Computed values

Q: What does harmonic transition-state theory on RPBE//rev-vdW-DF2 give for the surface step NH3* + Cl* → NH2* + HCl* on the Ni/Si-terminated (111) face of NiSi?
A: The log10 of the forward rate constant in s⁻¹ at 200 °C, per site at unit coverages is 1.7, the log10 of the forward rate constant in s⁻¹ at 300 °C, per site at unit coverages is 4.0, the log10 of the forward rate constant in s⁻¹ at 400 °C, per site at unit coverages is 5.5 and the log10 of the site-normalized backward rate constant in s⁻¹ at unit coverages, 300 °C is 12.7.

Q: What does harmonic transition-state theory on RPBE//rev-vdW-DF2 give for the reaction SiH4* → SiH3* + H* on Mo(110) (remark: it probably has a faster way to split; no saddle was found on the path)?
A: The decadic logarithm of the forward rate coefficient in s⁻¹ at 200 °C is 13.0, the decadic logarithm of the forward rate coefficient in s⁻¹ at 300 °C is 13.1, the decadic logarithm of the forward rate coefficient in s⁻¹ at 400 °C is 13.1, the log10 of the site-normalized backward rate constant in s⁻¹ at unit coverages, 300 °C is 9.5 and the log10 of the reaction probability per gas-surface collision at 300 °C is 0.0.

Task: estimate the harmonic transition-state theory on optB88-vdW//rev-vdW-DF2 result for the dissociation of CH2N* into CH2* and N* on Si-terminated hexagonal MoSi2(10-11) (remark: the same calculation in rev-vdW-DF2 missed its lab check on barriers).
Answer: decadic logarithm of the forward rate coefficient in s⁻¹ at 200 °C 3.8, decadic logarithm of the forward rate coefficient in s⁻¹ at 300 °C 5.5, decadic logarithm of the forward rate coefficient in s⁻¹ at 400 °C 6.8 and log10 of the site-normalized backward rate constant in s⁻¹ at unit coverages, 300 °C 3.1

Task: estimate the harmonic transition-state theory on RPBE//rev-vdW-DF2 result for the reaction cyclo[CH2CH2CHCHCH]* → CpH* + H* on Al-terminated θ-CuAl2(001).
Answer: decadic logarithm of the forward rate coefficient in s⁻¹ at 200 °C 2.2, decadic logarithm of the forward rate coefficient in s⁻¹ at 300 °C 4.1, decadic logarithm of the forward rate coefficient in s⁻¹ at 400 °C 5.4 and log10 of the site-normalized backward rate constant in s⁻¹ at unit coverages, 300 °C 5.9

Q: What does harmonic transition-state theory on r²SCAN+rVV10//rev-vdW-DF2 give for the reaction Zn(Me-amd)* → Zn* + Me-amd* on Rh(111) (Me-amd: N,N'-dimethylacetamidinate) (remark: the same calculation in rev-vdW-DF2 missed its lab check on barriers; the slab's lower magnetic state isn't used)?
A: The decadic logarithm of the forward rate coefficient in s⁻¹ at 200 °C is 11.9, the decadic logarithm of the forward rate coefficient in s⁻¹ at 300 °C is 12.0, the decadic logarithm of the forward rate coefficient in s⁻¹ at 400 °C is 12.1 and the log10 of the site-normalized backward rate constant in s⁻¹ at unit coverages, 300 °C is 9.9.

Q: What does harmonic transition-state theory on rev-vdW-DF2 give for decomposition of adsorbed CCHCO to adsorbed CHC and adsorbed CO on the Ir(111) surface (remark: this method missed its lab check on barriers)?
A: The decadic logarithm of the forward rate coefficient in s⁻¹ at 200 °C is 6.9, the decadic logarithm of the forward rate coefficient in s⁻¹ at 300 °C is 8.1, the decadic logarithm of the forward rate coefficient in s⁻¹ at 400 °C is 8.9 and the log10 of the site-normalized backward rate constant in s⁻¹ at unit coverages, 300 °C is 2.9.

Q: What does harmonic transition-state theory on r²SCAN+rVV10//rev-vdW-DF2 give for the surface reaction CH3CHCH2* → CH3CHCH* + H* on the Si-terminated IrSi(011) surface (axes b < a < c) (remark: the same calculation in rev-vdW-DF2 missed its lab check on barriers)?
A: The decadic logarithm of the forward rate coefficient in s⁻¹ at 200 °C is 5.3, the decadic logarithm of the forward rate coefficient in s⁻¹ at 300 °C is 6.7, the decadic logarithm of the forward rate coefficient in s⁻¹ at 400 °C is 7.6, the log10 of the site-normalized backward rate constant in s⁻¹ at unit coverages, 300 °C is 6.2 and the log10 of the reaction probability per gas-surface collision at 300 °C is -0.1.

Task: estimate the harmonic transition-state theory on r²SCAN+rVV10//rev-vdW-DF2 result for *CH3NH → *CH2NH + *H on NiSi2(111) (Si-terminated) (remark: the same calculation in rev-vdW-DF2 missed its lab check on barriers).
Answer: decadic logarithm of the forward rate coefficient in s⁻¹ at 200 °C 1.5, decadic logarithm of the forward rate coefficient in s⁻¹ at 300 °C 3.3, decadic logarithm of the forward rate coefficient in s⁻¹ at 400 °C 4.6 and log10 of the site-normalized backward rate constant in s⁻¹ at unit coverages, 300 °C 9.3

Task: estimate the harmonic transition-state theory on optB88-vdW//rev-vdW-DF2 result for decomposition of adsorbed CH3N(C)CH2CN(CH)CH3 to adsorbed CH3N(C)CH2C and adsorbed CH3NCH on the Ni(111) surface (remark: the same calculation in rev-vdW-DF2 missed its lab check on barriers).
Answer: decadic logarithm of the forward rate coefficient in s⁻¹ at 200 °C 7.8, decadic logarithm of the forward rate coefficient in s⁻¹ at 300 °C 8.7, decadic logarithm of the forward rate coefficient in s⁻¹ at 400 °C 9.4 and log10 of the site-normalized backward rate constant in s⁻¹ at unit coverages, 300 °C 1.7

Task: estimate the harmonic transition-state theory on r²SCAN+rVV10//rev-vdW-DF2 result for the Langmuir–Hinshelwood step cyclo[C(C)CCHCHCHCH](a) + O(a) → cyclo[C(C)CCCHCHCH](a) + OH(a) over Ru(10-15) (remark: the same calculation in rev-vdW-DF2 missed its lab check on barriers).
Answer: log10 of the forward rate constant in s⁻¹ at 200 °C, per site at unit coverages -5.0, log10 of the forward rate constant in s⁻¹ at 300 °C, per site at unit coverages -1.9, log10 of the forward rate constant in s⁻¹ at 400 °C, per site at unit coverages 0.4 and log10 of the site-normalized backward rate constant in s⁻¹ at unit coverages, 300 °C 4.4

Task: estimate the harmonic transition-state theory on r²SCAN+rVV10//rev-vdW-DF2 result for the dissociation of adsorbed Al(C2H5)Cl2 into adsorbed Al(C2H5)Cl and Cl on the Al/Co-terminated CoAl(110) surface (remark: the same calculation in rev-vdW-DF2 missed its lab check on barriers; the saddle is mainly another motion than the bond's breaking; the slab's lower magnetic state isn't used).
Answer: decadic logarithm of the forward rate coefficient in s⁻¹ at 200 °C 12.6, decadic logarithm of the forward rate coefficient in s⁻¹ at 300 °C 12.6, decadic logarithm of the forward rate coefficient in s⁻¹ at 400 °C 12.6, log10 of the site-normalized backward rate constant in s⁻¹ at unit coverages, 300 °C 6.8 and log10 of the reaction probability per gas-surface collision at 300 °C 0.0

Task: estimate the harmonic transition-state theory on r²SCAN+rVV10//rev-vdW-DF2 result for the reaction Al(CH3)F2* → AlF2* + CH3* on Al-terminated γ-TiAl(110) (remark: the same calculation in rev-vdW-DF2 missed its lab check on barriers; only an estimate, as no saddle converged; the slab's lower magnetic state isn't used).
Answer: decadic logarithm of the forward rate coefficient in s⁻¹ at 200 °C 3.7, decadic logarithm of the forward rate coefficient in s⁻¹ at 300 °C 5.3, decadic logarithm of the forward rate coefficient in s⁻¹ at 400 °C 6.4, log10 of the site-normalized backward rate constant in s⁻¹ at unit coverages, 300 °C 10.4 and log10 of the reaction probability per gas-surface collision at 300 °C 0.0

Task: estimate the harmonic transition-state theory on optB88-vdW//rev-vdW-DF2 result for the reaction CH2* + O* → CH* + OH* on the W(110) surface (remark: the same calculation in rev-vdW-DF2 missed its lab check on barriers).
Answer: log10 of the forward rate constant in s⁻¹ at 200 °C, per site at unit coverages 0.7, log10 of the forward rate constant in s⁻¹ at 300 °C, per site at unit coverages 2.9, log10 of the forward rate constant in s⁻¹ at 400 °C, per site at unit coverages 4.4 and log10 of the site-normalized backward rate constant in s⁻¹ at unit coverages, 300 °C 6.7

Q: What does harmonic transition-state theory on rev-vdW-DF2 give for the reaction Al(C2H5)2Cl* → Al(C2H5)Cl* + C2H5* on Al-terminated RuAl(100) (remark: this method missed its lab check on barriers; the saddle has no imaginary mode on a rigid slab)?
A: The decadic logarithm of the forward rate coefficient in s⁻¹ at 200 °C is 5.3, the decadic logarithm of the forward rate coefficient in s⁻¹ at 300 °C is 6.7, the decadic logarithm of the forward rate coefficient in s⁻¹ at 400 °C is 7.6, the log10 of the site-normalized backward rate constant in s⁻¹ at unit coverages, 300 °C is 8.9 and the log10 of the reaction probability per gas-surface collision at 300 °C is 0.0.

Q: What does harmonic transition-state theory on RPBE//rev-vdW-DF2 give for the dissociation of SiIOC(CH3)(CHC(CH3)(O))* into acac* and SiI* on Si-terminated PtSi(011) (b < a < c setting) (acac: acetylacetonate) (remark: a much lower path may exist)?
A: The decadic logarithm of the forward rate coefficient in s⁻¹ at 200 °C is -1.4, the decadic logarithm of the forward rate coefficient in s⁻¹ at 300 °C is 1.3, the decadic logarithm of the forward rate coefficient in s⁻¹ at 400 °C is 3.3 and the log10 of the site-normalized backward rate constant in s⁻¹ at unit coverages, 300 °C is 2.9.

Q: What does harmonic transition-state theory on RPBE//rev-vdW-DF2 give for the reaction C2H6* → 2 CH3* on Si-terminated HfSi(210) (axes b < c < a)?
A: The decadic logarithm of the forward rate coefficient in s⁻¹ at 200 °C is -17.6, the decadic logarithm of the forward rate coefficient in s⁻¹ at 300 °C is -12.4, the decadic logarithm of the forward rate coefficient in s⁻¹ at 400 °C is -8.8, the log10 of the site-normalized backward rate constant in s⁻¹ at unit coverages, 300 °C is -1.5 and the log10 of the reaction probability per gas-surface collision at 300 °C is -28.2.